Calculated properties

Σ7 (21-30)[0001] symmetric tilt grain boundary in hcp Zr
functional: DFT-r2SCAN
remark: a lower structure may exist; may depend on the cell's size
d_min(Zr-Zr): 2.87 Å